freestanding (110)-oriented HfO2 thin film 8 cation layers thick, cut from the ferroelectric orthorhombic Pca2_1 phase, polar c axis, coverage of 4 H2O per 36 Å² on each face by r2SCAN+rVV10 (remark: not checked against measurements) → surface stress along the 5.04 Å cell edge (tensile positive) -0.78 N/m, surface stress in the in-plane direction orthogonal to the 5.04 Å edge of the surface cell (positive values tensile) -0.49 N/m, magnitude of the surface shear stress along the 5.04 Å cell edge 0.00 N/m
freestanding (101)-oriented Hf0.5Zr0.5O2 thin film 8 cation layers thick, cut from the ferroelectric orthorhombic Pca2_1 phase, spontaneous polarization along c, Hf/Zr/Hf/Zr plane sequence, 2 H2O/37 Å² adsorbed on each face, 1 H⁺/37 Å² shifted from the + face to the − face by r2SCAN+rVV10 (remark: not checked against measurements) → surface stress along the 5.04 Å cell edge (tensile positive) 0.35 N/m, surface stress in the in-plane direction orthogonal to the 5.04 Å edge of the surface cell (positive values tensile) 1.76 N/m, magnitude of the surface shear stress along the 5.04 Å cell edge 0.36 N/m